{"formula": "Ni2AuCu3", "sg": "P4/mmm, No. 123", "xc": "r2SCAN meta-GGA", "electronic density of states near the Fermi level (within about 0.2 eV) [states/eV per atom]": 0.653}
{"formula": "VCoSi", "sg": "F-43m, No. 216", "xc": "HSE06 hybrid DFT", "computed energy band gap [eV]": 1.52}
{"formula": "PtCu2", "sg": "P-3m1", "xc": "HSE06 hybrid DFT", "remark": "without LO-TO splitting", "highest-frequency Γ mode without LO–TO splitting [cm^-1]": 227}
{"formula": "Ba2GeS4", "sg": "Ama2", "case": "on the lattice of Ba2SiS4", "xc": "DFT (PBEsol)", "total (electronic + ionic) dielectric constant": 11.4}
{"formula": "V3Se2", "sg": "I4/mmm", "case": "on the lattice of Nb3Se2", "xc": "rVV10", "mean NN distance [Å]": 2.621, "average first-shell bond length around the V site [Å]": 2.908}
{"formula": "Mo4Al3Pt", "sg": "Fmm2, No. 42", "xc": "LAK", "remark": "doubtful: it includes the strain energy of another functional's geometry", "formation enthalpy [eV atom⁻¹]": -0.26}
{"formula": "NaGaO2", "sg": "I-42d, No. 122", "xc": "HSE06 hybrid DFT", "formation enthalpy [eV atom⁻¹]": -1.96}
{"formula": "Sn3Te2Se", "sg": "R32", "xc": "HSE06 hybrid DFT", "V/N [A^3/atom]": 30.4}
{"formula": "Be4S3O", "sg": "P-43m, No. 215", "xc": "SevenNet-0 (machine-learned potential)", "formation enthalpy [eV atom⁻¹]": -1.30}
{"formula": "LaFBr2", "sg": "P63/mmc, No. 194", "case": "+1.5% axial strain in the [11-20] direction", "xc": "BEEF-vdW", "remark": "without LO-TO splitting", "highest-frequency Γ mode without LO–TO splitting [cm^-1]": 280}
{"formula": "VIr2Zn", "sg": "P4/mmm", "case": "at 2 GPa", "xc": "PET-MAD-S 1.6 (machine-learned potential)", "lowest optical phonon frequency at Γ (imaginary shown as negative) [cm^-1]": 88.68}
{"formula": "Al7As5Sb2", "sg": "R3m, No. 160", "case": "under 3 GPa pressure", "xc": "DFT (PBEsol)", "V/N [A^3/atom]": 23.6}